## LiPdCuH$_2$ in R3m
DFT-r2SCAN results
volume: 9.6 Å3/atom